Computed values

At the DFT-r2SCAN level, Zr25Pd3Ge12 in P-31m shows a shear modulus of elasticity of 64 GPa and an E of 164 GPa.
According to r2SCAN+rVV10, monoclinic LiZn₃InS₅ in C2, No. 5 has a density of 3.88 g/cm3, an energy relative to the most stable decomposition products of 21 meV atom⁻¹ and an E_coh per atom of 3.48 eV/atom.
According to r2SCAN+rVV10, Cs2Mg24Te25 in I-4m2 has a net magnetic moment μ of 0.00 μB per atom.
According to DFT-r2SCAN, RbW30Mo12Bi4 in Fmmm has a formation energy from the elements of 0.07 eV/atom.